When B-O cleavage by aqueous H2F3⁻ etchant in a B(OH)2-OSi(OH)3 cluster model of BSG (borosilicate glass) (3 added explicit waters, c(etchant) = 1 mol/L, along the associative path) is calculated with LC-ωPBE-D3(BJ)/SMD//B3LYP-D4 (remark: this method missed its lab check), the Gibbs energy barrier at 25 °C (largest rise from the reactants or any minimum reached first) is 42.7 kJ/mol and the log10 of the Eyring rate per bond in s⁻¹ (25 °C, 1 mol/L of etchant) is 5.3.

When an O atom (neighbours Ga at 1.81 Å (which has 4 O), In at 2.13 Å (6 O), In at 2.18 Å (4 O); 2.62 Å from the defect) at an O vacancy holding one H (charge +1; as H on metal; the missing O was bonded to 3 In and 1 Ga; nearest metals In at 2.1 Å, Ga at 2.2 Å, In at 2.3 Å, In at 2.7 Å and Zn at 3.0 Å) in non-crystalline In–Ga–Zn oxide with [In]:[Ga]:[Zn] = 4:1:1 is calculated with HSE06 on r2SCAN geometries (remark: such values missed their lab check; a learned potential made the glass), the quadrupole coupling C_Q of ¹⁷O is 5.65 MHz and the field-gradient asymmetry η is 0.27.